First-principles data

According to ωB97M-V/SMD//B3LYP-D4, TS2 of the OH⁻-mediated Ge-Si bond cleavage with N(CH3)4⁺ in water for the SiGe model cluster GeH(SiH3)(OH)-SiH3 (3 further explicit waters, etchant at 1 mol/L, its parts already together, direct path with no adduct; at this point: H transfer) has an intrinsic atomic orbital charge on the central Ge of 0.98 e and an intrinsic atomic orbital charge on the leaving Si of -0.01 e.